Simulation summary

| Compound | System | Theory | Remark | Result |
|---|---|---|---|---|
| β-Si$_3$N$_4$(0001) (6.0 OH/nm², 6.0 NH/nm²) after F substitution of 0.7 OH/nm² | reaction OH(surface) + 1/2 F2(g) → F(surface) + 1/2 O2(g) + 1/2 H2(g), in-plane supercell area: 1.50 nm2 | RPBE//r2SCAN+rVV10 | not checked against measurements; the starting surface has a lower form | coverage-averaged reaction energy, 0 → this coverage -0.76 eV |
| wurtzite ZnO with 8.33% Li and 8.33% Sc on the cation sublattice | 0 GPa, Zn$_{40}$Li$_4$Sc$_4$O$_{48}$ quasirandom supercell, single configuration | DFT-LDA | not checked against measurements | kt2 (electromechanical coupling) 9.2 % |
| the reaction MoBr4* → MoBr3* + Br* on Mo/N-terminated β-Mo2N(001) | - | optB88-vdW//rev-vdW-DF2 | the same calculation in rev-vdW-DF2 missed its lab check; it probably has a faster way to split; a reactant or product has no intact minimum | E$_{TS}$ − E$_{IS}$, with the adsorbed reactant as initial state 0.57 eV; transition-state energy relative to the gas-phase reactant -5.63 eV |
| gaseous MoOCl(OiPr) | name: chloro(isopropoxo)oxomolybdenum | binary-encounter-Bethe (BEB) theory on Hartree-Fock orbitals with an ωB97M-V threshold | not checked against measurements; Hartree-Fock's electronic state may differ from DFT's | total electron ionization cross section at 10 eV 0.0998 Å²; total electron ionization cross section at 12 eV 0.273 Å²; total electron ionization cross section at 15 eV 1.42 Å²; total electron ionization cross section at 20 eV 4.99 Å²; total electron ionization cross section at 30 eV 10.5 Å²; total electron ionization cross section at 50 eV 15.5 Å² |